First-principles data

Compound	Space group	Case	lab value	Theory	Result
orthorhombic ordered AlP$_{0.5}$Sb$_{0.5}$	Pmc2$_{1}$, orthorhombic	+1% equibiaxial strain in (001)	-	r²SCAN	lowest zone-centre optic mode frequency (negative when imaginary) 59.18 1/cm; average κ$_{L}$ at room temperature 30.49 W/m-K; mean phonon thermal conductivity κ$_{ph}$ at room temperature, excluding phonon-isotope scattering 31.00 W/m-K
tetragonal AgInTe$_{2}$ (silver indium telluride)	I$\bar{4}$2d, tetragonal	-	-	PET-MAD-S 1.6 (machine-learned potential)	lowest zone-centre optic mode frequency (negative when imaginary) 27.12 1/cm
pyrite-type GeN2	Pa-3	-	-	DFT-LDA	lowest zone-centre optic mode frequency (negative when imaginary) 228.9 1/cm
CdSb2	P43212	-	-	HSE	lowest zone-centre optic mode frequency (negative when imaginary) 23.42 1/cm
monoclinic lanthanum niobate	-	+1% equibiaxial strain in (010)	unstrained LaNbO4 (C2/c): refractive index = 2.105 (at 589 nm, middle principal value)	r²SCAN	lowest zone-centre optic mode frequency (negative when imaginary) 98.22 1/cm; relative permittivity ε$_{r}$ (electronic contribution, averaged over directions) 4.392; polarization-averaged long-wavelength refractive index 2.096
trigonal Be$_{3}$CdZn$_{2}$Se$_{6}$ (beryllium cadmium zinc selenide)	P3m1, trigonal	-	-	r²SCAN	lowest zone-centre optic mode frequency (negative when imaginary) 30.05 1/cm; average κ$_{L}$ at room temperature 7.835 W/m-K; κ$_{L}$ (⊥ c, 300 K) 10.07 W/m-K; mean phonon thermal conductivity κ$_{ph}$ at room temperature, excluding phonon-isotope scattering 8.307 W/m-K
tetragonal intermetallic BaSr$_{2}$Zn	P4/mmm, tetragonal	-	-	HSE	lowest zone-centre optic mode frequency (negative when imaginary) 35.13 1/cm
monoclinic Na$_{2}$K$_{2}$GeO$_{4}$	C2/m, monoclinic	-	-	SevenNet-l3i5+D3(BJ) (machine-learned potential)	lowest zone-centre optic mode frequency (negative when imaginary) -137.1 1/cm